Computed values

Calculations on ZrCuAg₂ [I4̄m2, #119] (on the lattice of ZrAuAg2) with DFT-LDA yield a density of states within about 0.2 eV of the Fermi level of 0.735 states/eV per atom and a mean Fermi velocity of 3.821 10⁵ m/s. Calculations on V₆Mo₃MnCr₂ [Cmmm, #65] with AM05 (remark: doubtful: it includes the strain energy of another functional's geometry) yield a formation energy of -0.11 eV per atom. With PET-OMAD-S (machine-learned potential), we obtain for LiCu₂Si [Fm3̄m, #225] a bulk modulus of 108 GPa. With r²SCAN, we obtain for Rh₃Sn [P6₃/mmc, #194] a density of 11.74 g/cm³, a mean distance to the nearest neighbour of 2.744 Å, a lattice constant a of 5.593 Å, a lattice constant c of 4.463 Å and a mean distance from the Rh site to its 12 nearest neighbours of 2.772 Å. Calculations on copper(II) phosphide [P4̄m2, #115] with MACE-MPA-0 (machine-learned potential) yield a shear modulus (Hill average) of 16.74 GPa, a Young's modulus (Hill average) of 47.74 GPa, an elastic constant C11 of 133.8 GPa, an elastic constant C12 of 99.87 GPa, an elastic constant C13 of 86.17 GPa and an elastic constant C33 of 158.0 GPa. Calculations on Na₂Li₂SrP₂ [R3̄m, #166] with HSE yield a theoretical band gap of 1.78 eV. With DFT-LDA, we obtain for BeHg3TeS3 [R3m] (-0.8% uniaxial strain along [1-100]) a volume of 23.3 Å³ per atom. With GFN1-xTB (tight binding), we obtain for fluorite-type cobalt disilicide [Fm3̄m, #225] (+4.5% shear strain between [110] and [001]) a lowest optical phonon at the zone centre (negative if imaginary) of 301.2 cm⁻¹.